DFT results

Ba1 Ga3, slab cut parallel to the (10-11) plane, roughly 7 Å in thickness, outermost Ga sites occupied by Al
functional: SOGGA
work function φ: 3.54 eV

hexagonal As1 Fr1 Zn1 (P-6m2), (11-20) slab, 8.5 Å thick film
functional: r2SCAN+SOC
remark: doubtful: it includes the strain energy of another functional's geometry
E_surf: 0.30 J m⁻²

monoclinic Bi3 Mn1 P1 Ru1 (Pm)
functional: vdW-DF-cx
remark: not the ground state; doubtful: it includes the strain energy of another functional's geometry
formation enthalpy: 0.18 eV per atom

tetragonal digallium pentatelluride (I4/m), Ag substituting for Te (Ag_Te) (4-fold site), 1 of 20 replaced
functional: r2SCAN
lattice parameter along the a axis: 8.104 angstrom
length of lattice vector c: 6.917 angstrom
average distance from the dopant site to its 4 nearest neighbors: 2.880 angstrom
change in cell volume per atom: -1.182 %